Task: estimate the WC result for ordered MgSn₀.₅Ge₂.₅O₄ (space group Pm, No. 6).
Answer: hole conductivity effective mass (directional harmonic mean) 0.911 m_0

Task: estimate the PBEsol result for Al₂GaIn₃N₆ (space group P31m, No. 157).
Answer: hole conductivity effective mass (directional harmonic mean) 0.339 m_0, G_VRH 73.89 GPa, aggregate Young's modulus Y (VRH) 192.0 GPa, maximum zone-centre vibrational frequency of the computational cell 698.2 cm^-1 and mixing energy relative to InGaN₂ and InAlN₂ in the P3m1 structure -0.794 meV/atom

Task: estimate the PBEsol result for InAlO3 (space group Cm) (remark: doubtful).
Answer: hole conductivity effective mass (directional harmonic mean) 3.745 m_0

Task: estimate the r²SCAN result for a two-dimensional (2D) nanosheet of TiS₃ (titanium trisulphide).
Answer: hole conductivity effective mass (directional harmonic mean) 0.455 m_0 and in-plane ⟨Y_2D⟩ 95.40 N/m

Q: What does LDA give for CaHfRb₂Se₄ (space group C2/m, No. 12)?
A: The hole conductivity effective mass (directional harmonic mean) is 0.402 m_0.

Q: What does rev-vdW-DF2 give for a sheet of PbSe (space group Cmcm) (2 layers) (remark: doubtful)?
A: The hole conductivity effective mass (directional harmonic mean) is 0.138 m_0.

Task: estimate the PBE result for STeW (space group P3̄m1, No. 164) (remark: doubtful: the gap is so narrow that the bands may be inverted).
Answer: hole conductivity effective mass (directional harmonic mean) 0.652 m_0

Q: What does PBEsol give for AsCl₅Mg₄ (space group P6̄2m, No. 189) (remark: doubtful)?
A: The hole conductivity effective mass (directional harmonic mean) is 3.500 m_0.

Task: estimate the PBEsol result for Ba2MoWO8 (space group I-4) (remark: doubtful).
Answer: hole conductivity effective mass (directional harmonic mean) 3.000 m_0

Task: estimate the PBE result for C₆Ge₂SiSn₃ (space group Cm, No. 8).
Answer: hole conductivity effective mass (directional harmonic mean) 0.322 m_0, G_VRH 107.8 GPa, aggregate Young's modulus Y (VRH) 259.5 GPa, maximum zone-centre vibrational frequency of the computational cell 747.5 cm^-1 and mixing energy relative to SnSiC₂ and SnGeC₂ in the R3m structure -3.499 meV/atom

Q: What does PBEsol give for Sc4PdPt3Sb4 (space group P-43m)?
A: The hole conductivity effective mass (directional harmonic mean) is 0.254 m_0, the G_VRH is 56.86 GPa, the aggregate Young's modulus Y (VRH) is 147.5 GPa, the maximum zone-centre vibrational frequency of the computational cell is 254.3 cm^-1, the mixing energy relative to ScPdSb and ScPtSb in the F4̄3m structure is 1.267 meV/atom and the ν_H is 0.297.

Q: What does rev-vdW-DF2 give for a two-dimensional (2D) nanosheet of MgO₂Sn (space group Aem2, No. 39) (thickness 1 layer)?
A: The hole conductivity effective mass (directional harmonic mean) is 1.613 m_0.

Q: What does PBEsol give for Y4O3S3 (space group Pm) (remark: doubtful)?
A: The hole conductivity effective mass (directional harmonic mean) is 1.234 m_0.

Q: What does PBE+D3(BJ) give for Hf3S3TeSe2 (space group P31m) (remark: doubtful: the gap is so narrow that the bands may be inverted)?
A: The hole conductivity effective mass (directional harmonic mean) is 0.258 m_0.

Q: What does PBEsol give for Ge₃HfO₁₆Si₄ (space group P1, No. 1) (remark: doubtful)?
A: The hole conductivity effective mass (directional harmonic mean) is 5.888 m_0.

Task: estimate the LDA+SOC result for a two-dimensional (2D) nanosheet of BiSSbTe₂ (space group R3m, No. 160) (thickness 1 layer).
Answer: hole conductivity effective mass (directional harmonic mean) 0.237 m_0